DFT results

r2SCAN gives an O atom (bonded to 2 In and 1 Ga; 3.28 Å from the defect) at an O vacancy holding one H (charge +1; as H on metal; the missing O was bonded to 1 In and 2 Ga; nearest metals Ga at 1.9 Å, In at 2.2 Å, Ga at 2.4 Å, Ga at 2.9 Å and Ga at 3.5 Å) in non-crystalline In-Ga oxide of metal composition In:Ga = 1:1 (remark: not checked against measurements; a learned potential made the glass; without the cell's charged background, about 0.2 eV higher per unit of positive charge; with the core hole its sign may differ) an initial-state O 1s core-level binding energy shift relative to the O average in the defect-free film of -0.27 eV and an initial-state O 1s core-level binding energy shift relative to the same atom in the defect-free structure of 0.14 eV. ωB97M-V/C-PCM//B3LYP-D4 gives the oxidation of the Si–H bond in the silicon cluster model Si(SiH3)2(OH)–H by aqueous H2O2 (microsolvated by 3 additional H2O, c(etchant) = 1 mol/L, oxidation in multiple steps) (remark: this method missed its lab check; in ωB97M-V/SMD it lies below a neighboring minimum, so is no barrier from that side) a free energy of TS1 (Si–O formation with H transfer) relative to the isolated reactants at 25 °C of 71.9 kJ/mol. rev-vdW-DF2 predicts that CH3C(CH)OH adsorbed on the Al/Ru-terminated RuAl(110) surface has a shortest adsorbate-to-substrate C–Ru bond distance of 2.08 angstrom, a shortest adsorbate-to-substrate C–Al bond distance of 2.28 angstrom, a shortest adsorbate-to-substrate O–Al bond distance of 1.98 angstrom, a largest C-H bond length inside the adsorbate of 1.11 angstrom, a longest intra-adsorbate C-C bond length of 1.50 angstrom and a C–O bond length in the adsorbate of 1.50 angstrom. HSE06 gives tetragonal (P42/nmc) HfO2 with Sc on 3.12% of the cation sites and V on 3.12% of the cation sites (stress-free, one quasi-random Hf30ScVO64 cell) (remark: not checked against measurements; the tetragonal cell is distorted, and is tetragonal only on average; the cell is held, and may deform if free) a mean optical dielectric constant of 4.44. harmonic transition-state theory on r2SCAN+rVV10//rev-vdW-DF2 predicts that the CH2NH* → CH2N* + H* step on the (101) face of Al/Cu-terminated θ-CuAl2 (remark: the same calculation in rev-vdW-DF2 missed its lab check on barriers) has a log10(k_1/s⁻¹), forward step, T = 200 °C of 2.1, a log10(k_1/s⁻¹), forward step, T = 300 °C of 4.1, a log10(k_1/s⁻¹), forward step, T = 400 °C of 5.5, a log10 of the reverse rate coefficient in s⁻¹ per surface site at 300 °C, for unit coverages of the reacting species of 2.7 and a log10 of the reaction probability per incident gas molecule at 300 °C of 0.0. optB88-vdW//rev-vdW-DF2 gives CH3CHCH2_ads on rhodium (100) (remark: the same calculation in rev-vdW-DF2 missed its lab check) an adsorption energy, with more negative values meaning stronger binding of -1.41 eV and a ΔE_f [CH4(g)/H2(g) reference] of 1.39 eV. r2SCAN predicts that vacancy-mediated Cd diffusion in niobium(III) nitride (space group P-6m2) (substitutional on the N site, paired with V_N) (remark: a structure wasn't relaxed in its final electronic state) has a net Bader charge of the Cd atom in the transition state of -0.39 e, a μ(Cd) at the transition state of 0 μB, a relaxation volume ΔV_rel at the transition state of 19.9 Å3, a closest Cd-N contact in the saddle-point configuration of 2.15 angstrom and a closest Cd-Nb contact in the saddle-point configuration of 2.39 angstrom. transition-state theory with Eckart tunneling on PW6B95-D3(BJ)//ωB97X-D3(BJ) gives the gas-phase oxidative addition Ir(hfac)(CO)2 + HI → IrH(hfac)I(CO)2 (hfac: hexafluoroacetylacetonate) (remark: the same calculation in ωB97M-V missed its lab check on rates; may be far slower at low pressure) a log10 rate constant (cm3 molecule-1 s-1, 100 °C, high-P limit) of -18.4, a log10 rate constant (cm3 molecule-1 s-1, 200 °C, high-P limit) of -17.4, a log10 rate constant (cm3 molecule-1 s-1, 300 °C, high-P limit) of -16.7 and a log10 rate constant (cm3 molecule-1 s-1, 400 °C, high-P limit) of -16.3. PBEsol ΔSCF on r2SCAN+rVV10 geometries predicts that a C atom (bonded to O and 2 C, and to Si of the surface) of intact adsorbed acetylacetone (enol) on bare Si(111), with adatoms and rest atoms (2×2) (coverage 0.65 per nm²) (remark: the real surface's full reconstruction is left out; at best metastable, as a reacted form is lower) has a C 1s binding energy (referenced to the vacuum level of the adsorbate-free surface, calibrated to one measured line) of 290.70 eV. r2SCAN on r2SCAN+rVV10 geometries gives a free-standing (001) film of 6 cation layers cut from monoclinic (P21/c) HfO2 (2×1 cell, bare, doped with 1 Al for Hf and 1 F for O per 53 Å² cell, dopants in the second cation layer) (remark: not checked against measurements) an energy of solution per Al ion, corundum and HF taken up, monoclinic HfO2 and H2O given off of -0.106 eV per Al and a doping-induced change in the vacuum level difference (dopant-side surface minus opposite surface) of 0.02 eV. HSE06 ΔSCF on r2SCAN geometries predicts that a Ga atom (with a share of the trapped electrons; neighbours O at 1.91, 1.93 and 2.00 Å; nearest metal Zn at 2.47 Å; 1.42 Å from the defect) at an O vacancy (charge 0; the missing O was bonded to 1 Ga and 3 Zn; nearest metals Ga at 1.4 Å, Zn at 2.0 Å, Zn at 2.4 Å, Zn at 2.5 Å and Ga at 3.4 Å) in non-crystalline Ga-Zn oxide of metal composition Ga:Zn = 1:2 (remark: not checked against measurements; a learned potential made the glass; includes a lasting rearrangement of the glass) has a ΔE_B(Ga 2p) with respect to the pristine-film Ga average of -0.73 eV. rev-vdW-DF2 gives the reaction Hf(CH3O)(MeCp)(CH3)* → Hf(CH3O)(MeCp)* + CH3* on Si-terminated HfSi(210) (axes b < c < a) a d_TS(Hf-C), breaking bond of 3.27 angstrom, a magnitude of the imaginary vibrational wavenumber at the saddle point, slab kept rigid of 90 1/cm, a q_Bader(ads) at the TS of -0.25 e and a zero-point energy correction to the forward activation energy of -0.05 eV. HSE06 predicts that the point defect Zr(Y) in cubic yttrium sesquioxide (space group Ia-3) (on Y bonded to 6 O at 2.28 Å on average, magnetization 1 μB per cell at charge 0 and 0 μB per cell at charge -1, not the lowest-energy form at charge 0) (remark: the host also self-traps holes; such values missed their lab check) has an emission bandwidth at 0 K for hole capture by a center of charge -1 of 0.49 eV. HSE06 gives a near-interface S–H complex (S on the Si site) in Si4O5N2/Si(001) (located in Si, interface 1 at a distance of 2.9 Å) (remark: one site in one model; not checked against measurements) an energy released on trapping interstitial hydrogen from 5.5 Å inside the silicon (positive if bound, Fermi energy at the silicon valence band top) of 1.13 eV, a binding energy relative to interstitial H at a depth of 5.5 Å in the Si (positive if bound) with the Fermi level at Si midgap of 1.95 eV and a binding energy relative to interstitial H at a depth of 5.5 Å in the Si (positive if bound) with the Fermi level at the Si conduction band minimum of 1.75 eV. r2SCAN+rVV10 on rev-vdW-DF2 geometries predicts that an ordered monolayer of the silanetriol C2H8O3Si (O-H* + R-Si(OH)3 → O-Si(OH)2R* + H2O, R = ethyl) on 4H-SiC(0001) slab whose top Si atoms each carry one OH (areal density 3.49 nm⁻², 2-molecule supercell) (remark: this kind of calculation missed its lab check; on the hexagonally stacked one of this polytype's two terraces; such changes were mostly too negative; the silanes aren't cross-linked; the uncoated slab has two close forms, which differ in work function) has a work function shift relative to the uncoated surface, from the vacuum potential step in the absence of band bending of 0.54 eV. PW6B95-D3(BJ)//ωB97X-D3(BJ) gives the exchange reaction TaI5(g) + Al(N(CH3)2)3(g) → Ta(N(CH3)2)I4(g) + Al(N(CH3)2)2I(g) (remark: not checked against measurements) a ΔH_r(T = 298 K) of -74.3 kJ/mol. PBEsol ΔSCF on r2SCAN+rVV10 geometries gives a surface Hf atom (bonded to 6 O, and to O of the adsorbate; 1.9 Å below the adsorbate-free surface's top heavy atom) beside reacted hexafluoroacetylacetone (enol) (split into C5HF6O2 (on Hf) and H (on O)) on (-111)-oriented monoclinic HfO2 with a hydroxylated surface holding 2.3 terminal OH, 2.3 bridged OH and 2.3 H2O per square nanometre (adsorbed at a surface density of 0.76 × 10¹⁴ per cm²) (remark: its lab check passed, but had no case like this; its calibration, in a metal, may not carry over; other products may be lower; less sure for a transition metal in a compound) a Hf 4f7/2 binding energy (referenced to the vacuum level of the adsorbate-free surface, calibrated to one measured line) of 20.95 eV. r2SCAN gives an O atom (bonded to 4 In; to 3 In without the defect; 3.90 Å from the defect) at an O vacancy with one H 2.2 Å away (charge -1; as H on metal; the missing O was bonded to 2 In and 2 Ga; the metals nearest to the vacant site are In at 1.5 Å, Zn at 1.7 Å, In at 2.3 Å, Ga at 2.8 Å and Ga at 3.7 Å) in amorphous In-Ga-Zn oxide (In:Ga:Zn = 4:2:3) (remark: such values missed their lab check; a learned potential made the glass; metals trap two of the electrons, and in HSE06 such forms are almost never as stable as charge +1; the sign means little, as η is near 1) a C_Q(¹⁷O) of -2.61 MHz and an EFG tensor asymmetry of 0.98. transition-state theory on RPBE predicts that an individual Re atom on the (100) surface of Ni (remark: the same calculation in r2SCAN+rVV10 missed its lab check on barriers; the adatom is metastable, as it's lower once it enters or rearranges the surface) has a surface-diffusion hop rate per path, lowest-barrier direction, 25 °C of 1.1e-07 s⁻¹, a surface-diffusion hop rate per path, lowest-barrier direction, 100 °C of 0.00096 s⁻¹, a surface-diffusion hop rate per path, lowest-barrier direction, 250 °C of 29 s⁻¹ and a surface-diffusion hop rate per path, lowest-barrier direction, 400 °C of 8900 s⁻¹. transition-state theory on RPBE//r2SCAN+rVV10 gives the reaction OMe* + H* → MeOH (ligand's removal by adsorbed hydrogen; following MeOH → OMe* + H*) on uncovered Pt(111) surface (A = 1.07 nm² per surface cell) (remark: not checked against measurements; its electronic state is in doubt) a log10 of the rate coefficient for crossing the barrier, in s⁻¹, at 100 °C of 9.1, a log10 of the rate coefficient for crossing the barrier, in s⁻¹, at 200 °C of 9.9, a log10 of the rate coefficient for crossing the barrier, in s⁻¹, at 300 °C of 10.4 and a log10 of the rate coefficient for crossing the barrier, in s⁻¹, at 400 °C of 10.7. r2SCAN+rVV10 predicts that a shorted Hf0.5Zr0.5O2-based FeCAP (Pca21 phase, (111) orientation) with Pt(111) electrodes (6 cation planes thick, ordered alloy, fcc Pt strained to fit the film, abrupt single-domain model, polarization counted from cubic fluorite, with 1 O added for each outermost cation at its top interface, polarized toward the top interface, at the interface that the polarization points toward) (remark: not checked against measurements; an electrode reconstructed) has an area-normalised count of contacts from film zirconium to electrode platinum of 4.4 per nm², a shortest contact distance between film Zr and electrode Pt atoms of 3.36 angstrom and an average Zr(film)–Pt(electrode) contact distance of 3.52 angstrom. HISS gives an N vacancy with added F near the interface of Si3N4 on the polar faces of GaN (Si3N4/GaN interface 1, gallium-polar (0001) orientation of the GaN, 3.9 Å into the GaN) (remark: one site in one model; a metastable level in HSE06; the same calculation in HSE06 missed its lab check) a thermodynamic charge transition level ε(+2/+1) referenced to the GaN valence band maximum of 3.14 eV and a thermodynamic charge transition level ε(+1/0) referenced to the GaN valence band maximum of 2.86 eV. r2SCAN on r2SCAN+rVV10 geometries predicts that a C atom (in C5H7O2; bonded to O and 2 C; one of 2 alike) of reacted acetylacetone (enol) (split into C5H7O2 (on La) and H (on O)) on bare hexagonal La2O3(0001) surface (adsorbed at a surface density of 0.83 × 10¹⁴ per cm²) (remark: other products may be lower) has an initial-state Bader charge of C (no core hole) of 0.78 e. r2SCAN gives migration of the Sb interstitial in iridium(IV) oxide (space group P42/mnm) (remark: not checked against measurements; a structure wasn't relaxed in its final electronic state) a migration energy along [001] of 1.17 eV, a 3D migration barrier of 2.34 eV, a formation energy of the highest transition state for Sb migration, referenced to bulk Sb of 6.10 eV, a ΔE (true interstitial − most stable form, on a host atom's site) of 0.56 eV and a direct interstitial hopping barrier (no intermediate substitutional configuration) of 0.60 eV. LDA gives tetragonal (P42/nmc) Hf0.75Zr0.25O2 with Gd on 6.25% of the cation sites and compensating vacancies on 1.56% of the O sites (stress-free, one quasi-random Hf23Zr7Gd2O63 cell) (remark: the same calculation in r2SCAN+rVV10 missed its lab check) an energy referenced to the polar Pca21 structure of 13.2 meV per formula unit. RPBE//r2SCAN+rVV10 predicts that the etch step (*O)3Si(OH) + HF(g) + NH3(g) → (*O)2SiF(OH) + *OH + NH3(g) (HF breaking the Si-O back bond, with NH3 as the proton's relay) on a-SiO2 with a free-OH surface coverage of 1.4 groups/nm² (reacting Si initially has O nearest neighbors at 1.62, 1.63, 1.65 and 1.66 Å and loses its bond to the one at 1.66 Å, 1.45 nm² cell) (remark: r2SCAN+rVV10 missed its lab check on barriers; a higher saddle may lie on the way; one patch of a glass that a learned potential made; one site of one small amorphous model; the saddle covers only a later part of the step; the saddle covers only part of the step; the saddle may be that of another motion; the surface is metastable, as it has a lower form) has a reverse barrier from the adsorbed products of 1.35 eV. rev-vdW-DF2//r2SCAN+rVV10 gives the reaction F* + H* → HF(g) (recombinative desorption) at the two atoms of one dimer (Ge-F and Ge-H) on otherwise Cl-passivated Si(001)-(2 × 1) surface (in-plane supercell area of 2.36 nm²) (remark: not checked against measurements) a reaction energy ΔE with the products at infinite separation of 1.46 eV, a reaction energy excluding product desorption of 1.16 eV and a desorption energy of the gas-phase product of 0.30 eV. LAK on r2SCAN geometries predicts that an O atom (bonded to 2 In, 1 Ga and 1 Zn; 3.95 Å from the defect) at an O vacancy with one H 2.5 Å away (charge -1; as H on metal; the missing O was bonded to 4 In; the metals nearest to the vacant site are In at 1.9 Å, In at 2.0 Å, In at 2.5 Å, In at 2.7 Å and Ga at 3.6 Å) in a-InGaZnO4 at a low density of 5.53 g/cm³ (remark: such values missed their lab check; a learned potential made the glass; metals trap two of the electrons, and in HSE06 such forms are almost never as stable as charge +1; includes a lasting rearrangement of the glass; the sign means little, as η is near 1) has a C_Q(¹⁷O) of -2.19 MHz. TASK on r2SCAN geometries predicts that 4H-SiC (P63mc) with Be on 6.25% of the Si sites (3.0×10²¹ cm⁻³) (periodic array of neutral dopants, site beside 4 C (hexagonal), at the undoped r2SCAN lattice, site symmetry 3m, no spin-orbit coupling) (remark: not checked against measurements; another form is close in energy, and other methods may prefer it; its carriers are neither clearly free nor bound) has a doping-induced shift of the lowest level of the split conduction band edge (minority spin) of 0.175 eV, a minority-spin CB edge spectral weight in the lowest split component of 73 %, a minority-spin CB edge shift (doped − undoped), second-lowest split level of 0.560 eV, a host CBM character of the second-lowest CBM-derived minority-spin level of 17 %, a doping-induced energy shift of the 3rd-lowest sublevel of the split conduction band edge, minority spin of 0.731 eV and a share of spectral weight in the third-lowest sublevel of the split CBM, minority spin of 7 %. B3LYP-D4/C-PCM predicts that the intermediate in the aqueous cleavage of the In-O bond of In(OH)F(H2O)-OIn(OH)2(H2O) (a cluster model of In2O3) by H2O2 (keeping its O-O bond) (3 further explicit waters, etchant at 1 mol/L, a path on which the metal first binds the new group; at this point: with the bond whole and a new group other than water on the metal) has an In–O distance to the leaving group of 2.188 angstrom. r2SCAN on HSE06 geometries predicts that Sb on Ga's site in zinc-blende GaP (space group F-43m) (charge -1, spin 1/2, about C3v symmetry, nucleus: P with 4 Ga at 2.36 to 2.37 Å, 6.65 Å from the atom with the most spin, mean of 3 alike) (remark: the isotropic part lacks core polarization) has an isotropic hfcc a(³¹P) of 33.2 MHz and an axial hyperfine parameter b of phosphorus-31 (with A∥ = a + 2b) of 2.13 MHz. r2SCAN with HSE06 band edges predicts that the point defect P(N) in Al7 B1 N8 (space group Cm) (chemically ordered alloy, host site 2a with 1 B/3 Al coordination, d_avg = 1.83 Å, in the growth limit that most favors the defect, μ_P = 0 eV and μ_N = -1.76 eV vs. the elements) (remark: the host itself is unstable; the chemical potentials are unsure; not checked against measurements) has a formation energy (charge +2, Fermi level at VBM) of -0.27 eV, a formation energy (charge +1, Fermi level at VBM) of 1.22 eV, a formation energy (charge 0, Fermi level at VBM) of 2.38 eV and an E_form (E_F at midgap) of 2.38 eV.